Calculated properties

When NiGe(BO3)2 in R-3 is calculated with r2SCAN+U, the volume is 9 Å³/atom.